r²SCAN on HSE06 geometries run on m-HfO₂, Hf-site Al (Al_{Hf}), charge +1, spin 1, about C1 symmetry, nucleus: Al with 6 O at 1.84 to 2.10 Å, part of the defect, 2.1 Å from the atom with the most spin (remark: a lower, rearranged state exists; the isotropic part lacks core polarization) finished: isotropic ²⁷Al hyperfine coupling a = -7.53 MHz, axial ²⁷Al hyperfine coupling b (A∥ = a + 2b) = 0.32 MHz
PBEsol ΔSCF on r²SCAN+rVV10 geometries run on O(2×2)/Ru(0001) surface with hcp-site O at 1/4 ML coverage, C atom (in C8H13Pt; bonded to 3 H and C) of the adsorbed product of the step Pt(MeCp)Me3 → Pt(MeCp)Me2* + Me*, coverage 0.99 per nm² (remark: not checked against measurements; the product may have lower forms; the hole is probably overscreened in this small cell; a charge-transfer final state, so the main line may lie higher) finished: core-level C 1s binding-energy shift (relative to C bonded to 3 H and C in gaseous Pt(MeCp)Me3, after adding the adsorbate-free surface's work function) = 0.23 eV
r²SCAN + harmonic transition-state theory run on an O vacancy near the interface of amorphous Al2O3 on amorphous InGa3Zn2O8, 0.8 Å into the amorphous InGa3Zn2O8 from interface 2, total charge +2, reaction: H in the O vacancy + H on a nearby anion → the vacancy + H2 (remark: one path at one site in one model; only H's modes are counted; no tunnelling; not checked against measurements) finished: kinetic isotope effect on the reverse rate, hydrogen over deuterium (at 125 °C) = 1.9, kinetic isotope effect on the reverse rate, hydrogen over deuterium (at 400 °C) = 1.9
r²SCAN+rVV10//rev-vdW-DF2 run on Hf(NH₂)I(ads) → Hf(NH)I(ads) + H(ads) on HfN(100) with mixed Hf/N termination (remark: this method puts whole depositions too far uphill; the program warned about an electronic state) finished: reaction energy (each species adsorbed separately) = -0.55 eV
harmonic transition-state theory on r²SCAN+rVV10//rev-vdW-DF2 run on Rh(CH₂CHCHCH₂)* + O* → Rh(CH₂CHCCH₂)* + OH* step on the (211) surface of Rh (remark: the same calculation in rev-vdW-DF2 missed its lab check on barriers; the slab's lower magnetic state isn't used) finished: log10 of the forward rate constant in s⁻¹ (200 °C, per site at unit coverages) = -3.4, log10 of the forward rate constant in s⁻¹ (300 °C, per site at unit coverages) = -0.6, log10 of the forward rate constant in s⁻¹ (400 °C, per site at unit coverages) = 1.4, log10 of the backward rate constant in s⁻¹ (300 °C, per site at unit coverages) = -1.2
DFT-PBEsol run on P42/nmc tetragonal ZrO₂ containing 6.25% titanium on the metal sites, clamped to the polar phase's (111) plane at +2% biaxial strain, in its own lowest orientation, one quasi-random Zr30Ti2O64 cell (remark: not checked against measurements; the tetragonal cell is distorted, and is tetragonal only on average) finished: mean optical permittivity = 5.58
B3LYP-D4/C-PCM run on intermediate in the aqueous cleavage of the Si-H bond of SiH(SiH3)2-H (a cluster model of silicon) by OH⁻, no further explicit waters, etchant at 1 mol/L, associative path; at this point: adduct finished: Si-H distance (bond to the leaving group) = 1.487 Å, Si-O distance (new bond) = 1.759 Å, angle between the new bond and the bond to the leaving group = 94 degrees
transition-state theory on rev-vdW-DF2//r²SCAN+rVV10 (no better than guessing on published processes) run on bare Cu(111) versus amorphous SiO2 with 4.1 OH per nm², initial uptake of isopropoxodimethylaluminium after the inhibitor (dimethylamino)trimethylsilane (100 Pa; a layer with a one-molecule gap in each cell wherever it stays), precursor at 10 Pa (remark: this method missed its lab check on sticking probabilities; first steps on ideal surfaces, not a film's selectivity; one patch of a glass that a learned potential made; the limits are for a further step that takes 1 s or no time; the reference surface relaxed to a lower form; the slab has a lower form; this approach missed its lab check on selectivity; uptake on Cu(111) may be too high; uptake on SiO2 is rough) finished: lower limit of log10 of the uptake rate on Cu(111) over that on SiO2 (250 °C) = 1.2, upper limit of log10 of the uptake rate on Cu(111) over that on SiO2 (250 °C) = 2.5
B2GP-PLYP-D3(BJ)//ωB97X-D3(BJ) run on gaseous Ru(C4H6), name: (butadiene)ruthenium (remark: not checked against measurements) finished: vertical ionization energy = 6.50 eV, adiabatic ionization energy = 6.43 eV, vertical electron affinity = 0.31 eV, adiabatic electron affinity = 0.35 eV, anion vertical detachment energy = 0.32 eV
DFT-HSE06 run on 2H-WSe2 (P63/mmc), Ga on W's site (remark: not checked against measurements) finished: transition level above valence band (0/-1) = 0.55 eV, transition level below conduction band (0/-1) = 0.96 eV, transition level above valence band (-1/-2) = 1.10 eV, transition level below conduction band (-1/-2) = 0.41 eV
r²SCAN on HSE06 geometries run on wurtzite GaN, Fe interstitial defect (Feᵢ), charge +3, spin 5/2, about C3v symmetry, nucleus: Ga with 4 N at 1.88 to 2.06 Å and 1 Fe at 2.54 Å, 2.54 Å from the atom with the most spin, mean of 3 alike (remark: the isotropic part lacks core polarization; in a test radical the isotropic part was over 25% off the all-electron value) finished: isotropic ⁶⁹Ga hyperfine coupling a = -8.31 MHz, axial ⁶⁹Ga hyperfine coupling b (A∥ = a + 2b) = -0.54 MHz
ωB97M(2)//PBE0-D3(BJ) run on the gas-phase reaction RhCl(cod) + NH3 → Rh(NH2)(cod) + HCl, cod: 1,5-cyclooctadiene (remark: not checked against measurements) finished: reaction enthalpy at 298 K = 127.9 kJ/mol
DFT-r2SCAN run on InGaZnO₄ (amorphous, low density, 5.53 g/cm³), In atom (neighbours O at 2.11, 2.11, 2.22, 2.23 and 2.26 Å; nearest metal Ga at 2.95 Å; 2.41 Å from the defect) at an O vacancy (charge +1; the missing O was bonded to 2 In and 1 Ga; nearest metals Ga at 1.8 Å, In at 2.4 Å, In at 3.0 Å, Zn at 3.1 Å and In at 3.4 Å) (remark: not checked against measurements; a learned potential made the glass; it may ionize in a larger cell; this method's Ga and In couplings were 30 to 70% too small in two measured radicals; the isotropic part lacks core polarization; this form is never the stable one in HSE06) finished: isotropic ¹¹⁵In hyperfine coupling = 225 MHz, principal ¹¹⁵In hyperfine value (smallest in size) = 221 MHz, principal ¹¹⁵In hyperfine value (middle in size) = 221 MHz, principal ¹¹⁵In hyperfine value (largest in size) = 234 MHz
transition-state theory on r²SCAN+rVV10 run on clean Mo(110) surface, reaction Ru(tmm)(CO)3 → Ru(tmm)(CO)2* + CO* (Ru(tmm)(CO)3 = tricarbonyl(trimethylenemethane)ruthenium) at a full inhibitor layer of acetic acid (bound by AcOH → C2H3O* + O* + ½ H2; 3.9 per nm²), less one molecule per cell,, 1.54 nm² cell, gas at 10 Pa (remark: not checked against measurements; from a constrained structure, not a true saddle; the inhibitors move aside, over an unknown barrier; the top may be a constrained point on the way into the layer; with estimated vibrations) finished: log10 of the prefactor of the reaction from the adsorbed state in s⁻¹ (250 °C) = 13.1, log10 of the rate constant of the reaction from the adsorbed state in s⁻¹ (250 °C) = -0.6
PBEsol with a finer k-mesh on r²SCAN+rVV10 geometries run on orthorhombic (Pca2_1) Hf₀.₅Zr₀.₅O₂(001) ferroelectric capacitor with W(110) electrodes at zero bias, 8 cation planes thick, ordered alloy, bcc W strained to fit the film, single domain, polarization counted from cubic fluorite, with Si in place of all the outermost cations at its top interface (remark: not checked against measurements; an interface reacted) finished: energy difference between the polarities (polarized up minus down) = 0.12 J/m²
r²SCAN+rVV10 with PBEsol's Born charges and ε∞ run on perovskite SrTiO3 with 3 Ba for Sr in 4 formula units, lowest arrangement found, (001) film at 0% biaxial strain, space group Pm, pseudocubic axes a ≤ b, single domain at 0 K and fixed strain (remark: this method missed its lab check; for one orientation of the dopants; seems to include a switch that may be irreversible; the cell is polar, so this may be a frozen ferroelectric's response; r2SCAN+rVV10 missed a lab check of how strain shifts anatase's soft mode; omits the quantum motion that keeps real SrTiO3 non-polar) finished: polarization induced by 1 MV/cm (normal to the film, in the softer sense) = 44.00 μC/cm², energy density stored at 1 MV/cm (normal to the film, in the softer sense) = 4.24 J/cm³